Calculated properties

Calculations on a substrate-free ZrO2 film with a thickness of 8 cation layers, cut parallel to the (101) plane of the polar Pca21 crystal (c as the polar axis, uptake of 2 H2O per surface in a 37 Å² cell) with LDA on r²SCAN+rVV10 geometries (remark: not checked against measurements; includes the effect of the field from its faces' net charge; it may have no barrier to the lower form; only metastable) yield a surface excess energy per unit area relative to the parent crystal and gaseous H2O at 0 K, averaged over both sides of 0.317 J/m² and an energy above the monoclinic bulk (space group P21/c), with H2O referenced to the free molecule at 0 K of 131.8 meV per cation.

Calculations on a substrate-free HfO2 film with a thickness of 5 cation layers, cut parallel to the (111) plane of the polar Pca21 crystal (polar direction [001], 1×2 periodicity, OH⁻/H⁺ adsorbed on the positive/negative surface, 3 of each ion per 90 Å² cell) with LDA on r²SCAN+rVV10 geometries (remark: not checked against measurements; includes the effect of the field from its faces' net charge) yield a surface excess energy per unit area relative to the parent crystal and gaseous H2O at 0 K, averaged over both sides of 1.039 J/m², an energy above the monoclinic bulk (space group P21/c), with H2O referenced to the free molecule at 0 K of 339.8 meV per cation and an E(products) − E(reactants) per pair of charges put on the faces when the bare slab takes up H2O of -2.355 eV.

Calculations on a substrate-free Hf0.5Zr0.5O2 film with a thickness of 8 cation layers, cut parallel to the (101) plane of the polar Pca21 crystal (alternating hafnium and zirconium planes, polar along c, strained +1.5% in both in-plane directions, both faces bare) with PBEsol on r²SCAN+rVV10 geometries (remark: not checked against measurements; includes the effect of the field from its faces' net charge; it may have no barrier to the lower form; only metastable) yield a (E_slab − N·E_bulk)/(2A), with E_bulk at the same strain as the slab of 1.727 J/m² and a total energy referenced to the zero-strain bulk monoclinic phase (space group P21/c) of 585.0 meV per cation.